At the r2SCAN level, CeFe4Sb12 [Im-3] shows a maximum local magnetic moment of 1.18 μB, a Js of 0.00 T and an absolute spin polarisation at the Fermi level of 100 %.